Within HSE06+SOC, the Se impurity occupying Si site 1 in the amorphous Ti0.50Si0.50 contact film on Si (sample 13, neighbouring atoms: 3 Ti and 3 Si) is found to have an energy of segregation from the bulk of -2.55 eV and an electron Schottky barrier shift Δφ_Bn of -0.0737 eV.

Within HSE06+SOC (our DFT code), the Al-for-Si substitution at plane 2, site 3 (4-fold coordinated by Si) in a-Ni0.50Si0.50-on-Si contact sample 4 is found to have an energy of segregation from the bulk of -0.396 eV and an electron Schottky barrier shift Δφ_Bn of 0.278 eV.

Within HSE06+SOC, the As-doped a-Ti0.50(Si,Ge)0.50/Si0.5Ge0.5 contact stack (wide sample 3, dopant occupying Ge site 17 in the film, next to 5 Ti, 1 Ge and 3 Si) is found to have an energy of segregation from the bulk of -1.34 eV and an electron Schottky barrier shift Δφ_Bn of -0.0126 eV.

In for Si in plane 1 (site 1, with 1 Hf and 4 Si as neighbours) at a contact of amorphous Hf0.50Si0.50 on Si, sample 4 was studied in r²SCAN (VASP, relaxed, spin orbit: False), where its energy of segregation from the bulk equals -1.42 eV, its electron Schottky barrier shift Δφ_Bn equals 0.087 eV and its dopant-induced volume change equals 7.18 Å^3.

the As dopant occupying Si site 1 in plane 1 of an amorphous Mo0.33Si0.67 contact to Si (1 Mo and 4 Si nearest neighbors, sample 1) was studied in r²SCAN (VASP, unrelaxed), where its energy of segregation from the bulk equals -0.14 eV and its electron Schottky barrier shift Δφ_Bn equals -0.131 eV.

Within r²SCAN (VASP, relaxed, spin orbit: False), the Sn impurity occupying Si site 11 in the amorphous Ti0.50Si0.50 contact film on Si (sample 19, neighbouring atoms: 8 Ti and 1 Si) is found to have an energy of segregation from the bulk of 0.255 eV, an electron Schottky barrier shift Δφ_Bn of 0.00612 eV and a dopant-induced volume change of 7.76 Å^3.

the Sb-for-Si substitution at plane 3, site 1 (4-fold coordinated by Si) in a-Ni0.50Si0.50-on-Si contact sample 3 was studied in r²SCAN (VASP, relaxed, force limit: 0.02, k points: 4, spin orbit: False), where its energy of segregation from the bulk equals -0.579 eV, its electron Schottky barrier shift Δφ_Bn equals -0.801 eV and its dopant-induced volume change equals 7.31 Å^3.

Within HSE06 (our DFT code, unrelaxed), Se for Si in plane 1 (site 1, with 4 Si as neighbours) at a contact of amorphous Ni0.50Si0.50 on Si, sample 3 is found to have an energy of segregation from the bulk of -1.60 eV and an electron Schottky barrier shift Δφ_Bn of -1.01 eV.